Calculated properties

Crystal, Space group, Case, Method, Mean atomic volume [Å3/atom]
In2GaAlAs4, "Pm, #6", -, DFT-PBEsol, 25.3
Pb2ZrTiO6, P4mm, P4mm order with 33% unlike pairs, DFT-PBE, 14.4